Simulation summary

- NbVAs2Cl2 (#10), (010) in-plane biaxial strain of +3%: WC (remark: doubtful: the average over energy may be far from the value at the Fermi level itself, and can even change the other way) DOS near EF (about ±0.4 eV) 0.445 states/eV per atom
- SnGe3Se4 (Pm): GW (G₀W₀@PBE) theoretical Eg (direct) 1.095 eV
- Cd3HgS4 (Cm): Stillinger-Weber (force field) V/N 24.9 Å^3/atom
- CoRh (#166), at p = 8 GPa: DFT-PBEsol lattice parameter along the a axis 2.587 Å, c 12.36 Å, mass density 11.26 g/cm³, mean nearest-neighbour distance 2.544 Å, shortest Rh–X distance (X in the first shell) 2.544 Å, maximum first-shell bond length around rhodium 2.587 Å
- VTiO4 (#31): DFT (r2SCAN) theoretical band gap 0.00 eV
- In5LiSe8 (#216): PET-OMAD-S (machine-learned potential) lowest q = 0 optical phonon frequency ν_opt (minus sign if imaginary) 33.95 cm⁻¹
- Ge3C (#186), (0001) in-plane biaxial strain of +2.25%: optB88-vdW theoretical band gap 0.00 eV
- YLaMgO4 (#107): DFT (r2SCAN) mass density 5.884 g/cm³, mean nearest-neighbour distance 2.072 Å, lattice parameter along the a axis 3.829 Å, c 12.17 Å, mean distance between the yttrium site and the 5 closest atoms 2.408 Å
- cubic SrSnO3 (Pm-3m): PET-OMAD-S (machine-learned potential) bulk modulus K 153 GPa
- ordered Hf0.25Ti0.75N (#123): DFT-PBEsol DOS near EF (about ±0.2 eV) 0.415 states/eV per atom
- Al2GeSiO7 (#8), (001) in-plane biaxial strain of -0.75%: HSE06@PBE theoretical Eg (direct) 5.603 eV
- In4Au (#139): SevenNet-l3i5 (machine-learned potential) V/N 25.4 Å^3/atom